Relaxed structures from a DFT study of Ni on Al's site at the threading edge (a-type) dislocation in AlN (P63mc)

They can include metastable forms and reference structures, such as a clean host or a free molecule. Learned potentials proposed many of the starting structures, and made any amorphous part.

The defect in the dipole's cell (Al339N340Ni, charge -1, net moment 2 μB), relaxed in r2SCAN:
680
Lattice="26.4386 0 -0.0002 1.6211 26.9622 -0.0001 0 0 9.9566" pbc="T T T"
Ni 24.414 21.984 0.098
N 6.076 8.883 1.842
N 8.925 9.111 1.822
N 22.108 16.181 1.828
N 20.734 18.952 1.826
N 18.992 0.136 1.897
N 22.252 0.157 1.897
N 15.711 0.253 1.896
N 25.576 0.316 1.895
N 12.391 0.446 1.894
N 2.452 0.485 1.894
N 5.769 0.653 1.898
N 9.065 0.688 1.902
N 17.414 2.838 1.895
N 20.627 2.799 1.893
N 23.854 2.849 1.894
N 0.693 2.99 1.894
N 14.16 2.969 1.898
N 4.002 3.168 1.897
N 10.837 3.187 1.891
N 7.375 3.383 1.907
N 19.072 5.486 1.889
N 22.219 5.481 1.889
N 15.932 5.574 1.891
N 25.387 5.561 1.891
N 2.15 5.722 1.895
N 12.782 5.74 1.883
N 5.38 5.959 1.901
N 8.544 6.447 1.888
N 17.611 8.231 1.882
N 20.652 8.17 1.881
N 23.702 8.208 1.881
N 26.727 8.346 1.881
N 14.604 8.38 1.884
N 3.247 8.568 1.875
N 11.649 8.563 1.879
N 19.163 10.9 1.872
N 22.149 10.88 1.871
N 25.12 10.998 1.873
N 16.21 11.055 1.877
N 1.604 11.23 1.876
N 13.287 11.257 1.879
N 4.5 11.482 1.866
N 10.445 11.591 1.862
N 7.425 11.678 1.853
N 20.651 13.553 1.857
N 23.606 13.627 1.862
N 17.729 13.718 1.869
N 14.822 13.947 1.877
N 26.499 13.904 1.875
N 2.982 14.122 1.873
N 11.929 14.196 1.873
N 5.93 14.296 1.868
N 8.943 14.316 1.869
N 19.23 16.346 1.851
N 16.353 16.626 1.873
N 24.951 16.574 1.873
N 1.454 16.774 1.874
N 13.436 16.843 1.876
N 4.421 16.938 1.874
N 7.436 17.006 1.875
N 10.455 16.974 1.876
N 23.288 19.204 1.859
N 17.971 19.28 1.862
N 26.269 19.406 1.873
N 15.039 19.488 1.875
N 2.838 19.565 1.877
N 12.028 19.624 1.879
N 5.897 19.665 1.88
N 8.971 19.685 1.88
N 20.332 21.751 1.895
N 17.004 22.019 1.888
N 27.507 22.123 1.887
N 13.778 22.215 1.888
N 4.257 22.266 1.887
N 7.432 22.342 1.887
N 10.598 22.324 1.888
N 22.243 24.395 1.907
N 18.899 24.496 1.898
N 25.64 24.617 1.897
N 15.564 24.717 1.892
N 2.516 24.788 1.891
N 5.792 24.935 1.892
N 12.273 24.919 1.894
N 9.038 24.998 1.894
N 24.286 21.922 1.974
Al 22.106 17.901 2.436
Al 21.761 20.47 2.418
Al 18.551 21.011 2.446
Al 25.925 21.182 2.439
Al 19.016 1.941 2.474
Al 22.246 1.958 2.473
Al 15.767 2.05 2.475
Al 25.522 2.1 2.475
Al 12.478 2.22 2.482
Al 2.383 2.271 2.475
Al 5.722 2.459 2.474
Al 9.07 2.515 2.477
Al 17.482 4.635 2.478
Al 20.643 4.594 2.476
Al 23.819 4.643 2.476
Al 0.589 4.776 2.478
Al 14.328 4.76 2.484
Al 3.83 4.955 2.476
Al 7.165 5.209 2.47
Al 19.115 7.28 2.479
Al 22.189 7.274 2.478
Al 16.062 7.37 2.483
Al 25.258 7.354 2.48
Al 1.854 7.508 2.482
Al 13.049 7.53 2.491
Al 4.806 7.721 2.479
Al 10.048 7.811 2.491
Al 7.576 8.056 2.455
Al 17.646 10.022 2.479
Al 20.652 9.957 2.476
Al 23.667 9.998 2.477
Al 26.65 10.141 2.478
Al 14.685 10.18 2.48
Al 3.138 10.365 2.475
Al 11.746 10.39 2.473
Al 6.023 10.639 2.472
Al 8.91 10.796 2.47
Al 19.153 12.678 2.473
Al 22.148 12.657 2.471
Al 16.214 12.849 2.475
Al 25.122 12.784 2.474
Al 1.588 13.033 2.474
Al 13.297 13.066 2.474
Al 4.503 13.26 2.475
Al 10.408 13.346 2.478
Al 7.437 13.422 2.477
Al 20.636 15.31 2.464
Al 23.626 15.397 2.467
Al 17.721 15.503 2.469
Al 26.484 15.711 2.47
Al 14.83 15.751 2.473
Al 2.978 15.912 2.475
Al 11.913 15.975 2.477
Al 5.94 16.067 2.477
Al 8.937 16.087 2.478
Al 19.275 18.116 2.454
Al 16.443 18.427 2.47
Al 24.838 18.401 2.459
Al 1.37 18.568 2.471
Al 13.498 18.633 2.474
Al 4.386 18.721 2.473
Al 7.435 18.787 2.475
Al 10.483 18.756 2.475
Al 2.69 21.347 2.463
Al 15.33 21.26 2.462
Al 5.856 21.45 2.471
Al 12.157 21.407 2.469
Al 9.006 21.47 2.472
Al 20.548 23.557 2.458
Al 24.007 23.656 2.452
Al 17.176 23.799 2.464
Al 27.334 23.896 2.46
Al 4.181 24.05 2.469
Al 13.874 24.003 2.468
Al 7.422 24.133 2.471
Al 10.636 24.115 2.471
Al 22.248 26.22 2.467
Al 18.955 26.303 2.469
Al 25.57 26.391 2.464
Al 15.635 26.504 2.472
Al 2.448 26.568 2.471
Al 5.759 26.728 2.471
Al 12.304 26.719 2.471
Al 9.041 26.802 2.471
Al 11.309 4.834 2.579
N 7.528 8.024 4.317
N 6.022 10.621 4.345
N 8.902 10.774 4.324
N 7.441 13.405 4.35
N 20.628 15.281 4.337
N 23.648 15.36 4.344
N 22.124 17.845 4.299
N 19.272 18.085 4.323
N 19.013 1.962 4.384
N 22.248 1.986 4.383
N 15.762 2.075 4.384
N 25.524 2.133 4.381
N 2.383 2.301 4.384
N 12.463 2.261 4.387
N 5.725 2.487 4.391
N 9.075 2.547 4.397
N 17.482 4.645 4.379
N 20.643 4.606 4.378
N 23.818 4.659 4.378
N 0.584 4.793 4.378
N 14.318 4.776 4.381
N 11.178 4.948 4.357
N 3.819 4.969 4.381
N 7.15 5.214 4.39
N 19.114 7.277 4.371
N 22.187 7.274 4.37
N 16.064 7.361 4.372
N 25.253 7.35 4.369
N 1.837 7.495 4.366
N 13.063 7.513 4.369
N 4.771 7.694 4.359
N 10.08 7.725 4.366
N 20.649 9.946 4.364
N 17.638 10.007 4.366
N 23.671 9.985 4.364
N 26.658 10.121 4.365
N 14.676 10.16 4.368
N 3.144 10.343 4.364
N 11.738 10.359 4.37
N 22.151 12.639 4.355
N 19.141 12.657 4.356
N 16.197 12.826 4.363
N 25.141 12.758 4.359
N 1.604 13.008 4.365
N 13.28 13.04 4.368
N 4.516 13.242 4.359
N 10.394 13.324 4.355
N 17.707 15.479 4.353
N 14.816 15.726 4.365
N 26.499 15.685 4.362
N 2.992 15.893 4.364
N 11.901 15.957 4.364
N 5.949 16.054 4.361
N 8.935 16.075 4.361
N 16.445 18.404 4.361
N 24.851 18.367 4.356
N 1.378 18.552 4.366
N 13.497 18.619 4.368
N 4.393 18.714 4.368
N 7.439 18.783 4.369
N 10.484 18.75 4.369
N 21.742 20.518 4.368
N 18.557 21.017 4.381
N 25.981 21.175 4.364
N 15.335 21.265 4.38
N 2.703 21.352 4.372
N 12.16 21.412 4.377
N 5.862 21.458 4.376
N 9.01 21.477 4.376
N 20.543 23.582 4.389
N 24.007 23.746 4.381
N 17.174 23.825 4.382
N 27.344 23.93 4.38
N 13.872 24.025 4.382
N 4.188 24.073 4.38
N 10.637 24.132 4.381
N 7.427 24.151 4.381
N 18.949 26.331 4.386
N 22.247 26.251 4.389
N 25.574 26.444 4.379
N 15.629 26.536 4.384
N 2.454 26.605 4.382
N 12.301 26.748 4.387
N 5.765 26.757 4.385
N 9.043 26.826 4.386
Al 10.838 3.244 4.949
Al 12.758 5.739 4.945
Al 5.352 5.967 4.945
Al 8.505 6.518 4.929
Al 8.906 9.062 4.94
Al 20.783 18.91 4.926
Al 20.354 21.752 4.947
Al 18.998 0.151 4.96
Al 22.258 0.18 4.961
Al 15.713 0.274 4.959
Al 25.575 0.345 4.963
Al 2.448 0.512 4.962
Al 12.392 0.476 4.959
Al 5.766 0.674 4.96
Al 9.062 0.706 4.959
Al 20.631 2.811 4.962
Al 17.418 2.85 4.961
Al 23.856 2.867 4.96
Al 0.689 3.012 4.961
Al 14.163 2.988 4.956
Al 3.994 3.19 4.959
Al 7.367 3.403 4.956
Al 19.075 5.49 4.963
Al 22.219 5.488 4.962
Al 15.936 5.576 4.961
Al 25.382 5.569 4.96
Al 2.135 5.728 4.956
Al 17.611 8.225 4.966
Al 20.652 8.167 4.965
Al 23.701 8.205 4.964
Al 26.724 8.337 4.965
Al 14.605 8.369 4.967
Al 3.238 8.55 4.964
Al 11.637 8.534 4.962
Al 6.066 8.862 4.953
Al 19.158 10.89 4.966
Al 22.152 10.871 4.965
Al 16.201 11.039 4.966
Al 25.13 10.985 4.965
Al 1.613 11.212 4.963
Al 13.274 11.235 4.965
Al 4.509 11.465 4.962
Al 10.421 11.56 4.963
Al 7.428 11.654 4.96
Al 20.649 13.54 4.963
Al 23.619 13.611 4.963
Al 17.718 13.702 4.962
Al 14.808 13.925 4.963
Al 26.512 13.886 4.96
Al 2.994 14.107 4.964
Al 11.909 14.173 4.966
Al 5.938 14.282 4.964
Al 8.937 14.302 4.963
Al 22.117 16.166 4.952
Al 19.233 16.331 4.955
Al 16.35 16.605 4.961
Al 24.956 16.555 4.956
Al 1.457 16.763 4.965
Al 13.428 16.825 4.966
Al 4.425 16.928 4.966
Al 7.436 16.998 4.966
Al 10.451 16.963 4.966
Al 23.258 19.134 4.978
Al 18.01 19.255 4.961
Al 26.251 19.399 4.971
Al 15.058 19.473 4.967
Al 2.829 19.562 4.968
Al 12.034 19.617 4.967
Al 5.894 19.664 4.966
Al 8.971 19.683 4.966
Al 17.019 22.029 4.957
Al 24.486 22.08 5.034
Al 27.515 22.142 4.967
Al 13.785 22.224 4.962
Al 4.251 22.278 4.964
Al 10.6 22.332 4.964
Al 7.43 22.351 4.964
Al 22.256 24.418 4.964
Al 18.907 24.516 4.958
Al 15.569 24.739 4.96
Al 25.652 24.668 4.973
Al 2.511 24.814 4.964
Al 12.273 24.936 4.961
Al 5.789 24.954 4.962
Al 9.036 25.013 4.962
N 6.076 8.884 6.82
N 8.925 9.111 6.8
N 22.149 10.88 6.849
N 4.5 11.483 6.844
N 10.445 11.591 6.84
N 7.425 11.678 6.831
N 20.651 13.553 6.836
N 23.606 13.627 6.84
N 17.728 13.717 6.847
N 5.93 14.296 6.846
N 8.943 14.316 6.847
N 22.109 16.182 6.807
N 19.228 16.343 6.829
N 20.73 18.933 6.785
N 17.97 19.28 6.842
N 26.269 19.405 6.842
N 24.365 21.963 6.816
N 18.994 0.133 6.874
N 22.254 0.155 6.877
N 15.711 0.252 6.874
N 25.576 0.318 6.873
N 12.391 0.446 6.872
N 2.453 0.486 6.872
N 5.769 0.653 6.876
N 9.065 0.688 6.88
N 17.414 2.837 6.873
N 20.627 2.798 6.871
N 23.854 2.849 6.872
N 0.693 2.991 6.873
N 14.16 2.969 6.876
N 4.002 3.168 6.875
N 10.837 3.187 6.869
N 7.375 3.383 6.886
N 19.072 5.486 6.867
N 22.219 5.481 6.867
N 15.932 5.574 6.869
N 25.387 5.561 6.869
N 2.15 5.722 6.873
N 12.782 5.74 6.861
N 5.38 5.959 6.88
N 8.544 6.447 6.867
N 17.611 8.231 6.86
N 20.652 8.17 6.859
N 23.701 8.208 6.859
N 26.727 8.346 6.859
N 14.604 8.38 6.863
N 3.247 8.568 6.854
N 11.649 8.563 6.857
N 19.163 10.9 6.851
N 25.12 10.998 6.852
N 16.21 11.055 6.856
N 1.603 11.231 6.855
N 13.287 11.257 6.857
N 14.822 13.947 6.855
N 26.499 13.905 6.853
N 2.982 14.123 6.851
N 11.929 14.196 6.851
N 16.353 16.626 6.851
N 24.95 16.577 6.85
N 1.454 16.775 6.851
N 13.435 16.843 6.854
N 4.421 16.938 6.853
N 7.436 17.006 6.853
N 10.455 16.974 6.854
N 23.286 19.215 6.85
N 15.038 19.488 6.853
N 2.838 19.565 6.856
N 12.028 19.624 6.857
N 5.898 19.665 6.858
N 8.971 19.685 6.859
N 20.321 21.748 6.866
N 17 22.02 6.863
N 27.519 22.126 6.855
N 13.777 22.216 6.865
N 4.258 22.266 6.863
N 7.432 22.342 6.865
N 10.598 22.324 6.866
N 22.243 24.385 6.878
N 18.898 24.494 6.875
N 25.653 24.625 6.872
N 15.564 24.717 6.87
N 2.52 24.79 6.868
N 5.793 24.935 6.87
N 12.273 24.919 6.872
N 9.038 24.998 6.872
Al 7.165 5.209 7.449
Al 7.576 8.056 7.433
Al 6.023 10.639 7.45
Al 8.91 10.796 7.448
Al 22.148 12.657 7.45
Al 20.636 15.31 7.444
Al 23.627 15.397 7.447
Al 17.72 15.501 7.448
Al 26.484 15.713 7.45
Al 22.107 17.899 7.426
Al 19.271 18.111 7.435
Al 16.441 18.427 7.449
Al 24.841 18.404 7.448
Al 21.688 20.445 7.416
Al 18.537 21.012 7.428
Al 25.943 21.179 7.446
Al 15.327 21.261 7.44
Al 5.857 21.45 7.45
Al 12.156 21.407 7.447
Al 20.544 23.554 7.441
Al 17.174 23.8 7.443
Al 27.343 23.895 7.447
Al 4.183 24.049 7.448
Al 13.874 24.004 7.446
Al 7.423 24.133 7.449
Al 10.636 24.116 7.449
Al 18.955 26.302 7.447
Al 5.759 26.728 7.45
Al 12.304 26.72 7.449
Al 9.041 26.802 7.449
Al 19.016 1.938 7.452
Al 15.767 2.05 7.454
Al 22.247 1.957 7.454
Al 25.522 2.1 7.455
Al 12.478 2.22 7.46
Al 2.383 2.271 7.454
Al 5.722 2.459 7.452
Al 9.07 2.515 7.455
Al 17.483 4.634 7.456
Al 20.644 4.593 7.455
Al 23.819 4.643 7.455
Al 0.589 4.777 7.456
Al 14.328 4.76 7.462
Al 3.83 4.956 7.454
Al 19.115 7.28 7.457
Al 22.189 7.274 7.457
Al 16.062 7.37 7.461
Al 25.258 7.354 7.458
Al 1.854 7.508 7.46
Al 13.049 7.53 7.469
Al 4.806 7.721 7.457
Al 10.048 7.811 7.47
Al 17.646 10.022 7.457
Al 20.652 9.957 7.455
Al 23.667 9.998 7.455
Al 26.65 10.141 7.456
Al 14.684 10.18 7.458
Al 3.138 10.366 7.453
Al 11.746 10.39 7.452
Al 19.153 12.678 7.452
Al 16.213 12.849 7.454
Al 25.122 12.785 7.453
Al 1.588 13.033 7.452
Al 13.297 13.066 7.452
Al 4.503 13.26 7.453
Al 10.408 13.346 7.457
Al 7.437 13.422 7.455
Al 14.829 15.751 7.451
Al 2.978 15.912 7.453
Al 11.913 15.975 7.456
Al 5.94 16.067 7.456
Al 8.937 16.087 7.456
Al 1.37 18.568 7.453
Al 13.497 18.632 7.452
Al 4.387 18.721 7.453
Al 7.436 18.787 7.454
Al 10.483 18.756 7.454
Al 2.695 21.348 7.45
Al 9.006 21.47 7.45
Al 24.011 23.644 7.462
Al 22.249 26.213 7.451
Al 25.572 26.39 7.461
Al 15.635 26.505 7.45
Al 2.449 26.569 7.452
Al 11.309 4.834 7.557
N 11.178 4.948 9.335
N 19.114 7.277 9.35
N 22.187 7.273 9.349
N 25.253 7.349 9.348
N 1.837 7.495 9.345
N 13.063 7.513 9.348
N 4.771 7.694 9.337
N 10.08 7.725 9.345
N 7.528 8.024 9.295
N 20.65 9.946 9.342
N 17.638 10.007 9.344
N 23.671 9.985 9.342
N 26.658 10.121 9.343
N 14.676 10.16 9.346
N 3.144 10.342 9.342
N 11.738 10.359 9.349
N 6.023 10.621 9.323
N 8.902 10.774 9.303
N 22.152 12.639 9.334
N 19.142 12.659 9.335
N 16.197 12.826 9.341
N 25.141 12.758 9.337
N 1.604 13.008 9.343
N 13.281 13.04 9.347
N 4.516 13.241 9.337
N 10.394 13.324 9.333
N 7.441 13.405 9.328
N 20.631 15.285 9.316
N 23.649 15.361 9.323
N 17.707 15.478 9.331
N 14.816 15.726 9.344
N 26.498 15.684 9.341
N 2.993 15.89 9.342
N 11.902 15.957 9.342
N 5.949 16.054 9.34
N 8.935 16.075 9.34
N 22.137 17.858 9.284
N 19.272 18.083 9.304
N 16.444 18.404 9.339
N 24.855 18.367 9.337
N 1.386 18.542 9.345
N 13.497 18.619 9.346
N 4.396 18.713 9.347
N 10.484 18.75 9.347
N 7.44 18.783 9.347
N 21.672 20.5 9.337
N 26.05 21.147 9.327
N 19.012 1.963 9.362
N 22.249 1.981 9.362
N 15.761 2.076 9.362
N 25.524 2.128 9.361
N 2.383 2.3 9.362
N 12.463 2.262 9.366
N 5.725 2.487 9.37
N 9.075 2.547 9.376
N 17.481 4.645 9.357
N 20.644 4.605 9.356
N 23.818 4.657 9.357
N 0.583 4.792 9.357
N 14.318 4.777 9.359
N 3.819 4.968 9.36
N 7.15 5.214 9.368
N 16.064 7.362 9.35
N 18.541 21.021 9.361
N 15.331 21.266 9.358
N 2.715 21.355 9.356
N 12.159 21.413 9.356
N 5.866 21.458 9.354
N 9.011 21.477 9.354
N 20.534 23.58 9.368
N 17.17 23.826 9.36
N 23.985 23.782 9.35
N 27.35 23.929 9.359
N 13.871 24.025 9.361
N 4.19 24.075 9.359
N 10.637 24.132 9.359
N 7.428 24.151 9.359
N 18.947 26.332 9.364
N 22.238 26.254 9.368
N 25.577 26.427 9.368
N 15.628 26.537 9.362
N 2.455 26.603 9.361
N 12.301 26.748 9.365
N 5.766 26.757 9.363
N 9.043 26.826 9.365
Al 18.996 0.152 9.937
Al 22.259 0.167 9.936
Al 15.712 0.275 9.937
Al 25.57 0.334 9.941
Al 2.448 0.51 9.94
Al 12.391 0.476 9.937
Al 5.766 0.675 9.938
Al 9.062 0.707 9.937
Al 20.631 2.808 9.939
Al 17.417 2.851 9.939
Al 23.856 2.863 9.938
Al 0.687 3.009 9.939
Al 14.162 2.988 9.934
Al 3.994 3.189 9.937
Al 10.838 3.244 9.928
Al 7.367 3.403 9.934
Al 19.076 5.489 9.941
Al 22.219 5.487 9.94
Al 15.936 5.576 9.939
Al 25.382 5.568 9.938
Al 2.135 5.727 9.934
Al 12.758 5.739 9.923
Al 5.352 5.967 9.923
Al 8.505 6.518 9.908
Al 17.611 8.225 9.944
Al 20.652 8.167 9.943
Al 23.701 8.205 9.943
Al 26.724 8.336 9.943
Al 14.605 8.369 9.946
Al 3.237 8.549 9.942
Al 11.637 8.534 9.94
Al 6.066 8.861 9.931
Al 8.906 9.062 9.918
Al 19.158 10.89 9.944
Al 22.152 10.872 9.943
Al 16.201 11.039 9.944
Al 25.13 10.985 9.944
Al 1.613 11.212 9.941
Al 13.274 11.235 9.943
Al 4.509 11.464 9.94
Al 10.421 11.56 9.941
Al 7.428 11.654 9.938
Al 20.65 13.543 9.941
Al 23.619 13.613 9.942
Al 17.719 13.702 9.941
Al 14.808 13.925 9.942
Al 26.512 13.887 9.938
Al 2.994 14.105 9.942
Al 11.909 14.173 9.944
Al 5.938 14.282 9.942
Al 8.937 14.302 9.942
Al 22.122 16.175 9.929
Al 19.233 16.33 9.933
Al 16.35 16.605 9.939
Al 24.954 16.561 9.934
Al 1.459 16.76 9.944
Al 13.428 16.825 9.945
Al 4.424 16.928 9.944
Al 7.436 16.998 9.944
Al 10.451 16.963 9.945
Al 20.784 18.905 9.92
Al 23.269 19.198 9.935
Al 18.009 19.256 9.938
Al 26.258 19.404 9.946
Al 15.057 19.473 9.945
Al 2.83 19.563 9.944
Al 12.034 19.617 9.945
Al 5.895 19.665 9.944
Al 8.972 19.683 9.945
Al 20.341 21.749 9.931
Al 17.013 22.03 9.938
Al 27.501 22.137 9.943
Al 13.784 22.224 9.941
Al 4.254 22.278 9.943
Al 10.6 22.332 9.942
Al 7.431 22.351 9.942
Al 22.264 24.408 9.937
Al 18.905 24.516 9.936
Al 25.618 24.608 9.941
Al 15.568 24.74 9.939
Al 2.508 24.81 9.941
Al 12.272 24.936 9.939
Al 5.789 24.955 9.941
Al 9.037 25.013 9.94
